Experimentally, TiO2 (phase not stated) has a linear thermal expansion coefficient of 9.1 10⁻⁶/K. At the fully quasi-harmonic phonons in HSE06 (with r²SCAN's k-mesh correction) level, TiO2-II shows an average linear thermal expansion coefficient at 300 K (HSE06, full QHA) of 6.9 10⁻⁶/K.

According to r2SCAN meta-GGA, CoNi2 [I4/mmm] has a shear modulus G of 102 GPa and a Young's modulus (Y) of 266 GPa.

According to r²SCAN+U, Be11CrO12 [P4_2/mmc] has a cell volume per atom of 7.2 Å³ per atom.

According to r²SCAN+rVV10, ordered Sb2Te2.5Se0.5 [R-3m] has a shear modulus G of 20 GPa and a Young's modulus (Y) of 49 GPa.